r²SCAN+rVV10 predicts that a self-localized hole in tetragonal AgInMg2Se4 (I-42m, No. 121) (remark: no self-trapped carrier was found) has a self-trapping energy of 0.00 eV.
r²SCAN+rVV10 predicts that the (110) face of orthorhombic O7STe2 (Pmn2_1, No. 31) (top layer 2 O, then O) has an E_CBM − ESS (lowest unoccupied surface state) of 0.25 eV and a mean in-plane tensile surface stress of 0.2 N/m.
r2SCAN meta-GGA gives Mg as a dilute alloying solute in tetragonal CaIrZn3 (P4/nmm, No. 129) (remark: it replaces Zn) a solution enthalpy at the solid solubility limit of 0.45 eV and a ΔV of 3.7 Å³ per solute atom.
r²SCAN+rVV10 with HSE06 band edges predicts that a v_Zn center in tetragonal HgMg2Se4Zn (I-42m, No. 121) (remark: further charges may be stable) has a FWHM at 300 K of the luminescence from electron capture by a centre of charge -1 of 0.39 eV.